Computed values

## cobalt [P6$_{3}$/mmc], H bound to a monovacancy, ferromagnetic phase, 5 Co in the first coordination shell of H
RPBE results
shortest H-Co interatomic distance: 1.79 Å
H offset from the closest perfect-lattice Co position (a vacancy): 1.62 Å